Simulation summary

PET-OMAD-S (machine-learned potential) run on trigonal CaBa₂Te₃ (P3̄m1, trigonal) finished: volume = 38.1 Å³ per atom
SevenNet-l3i5 (machine-learned potential) run on tetragonal SnPdCa (P4/nmm, tetragonal) finished: formation energy = -0.76 eV per atom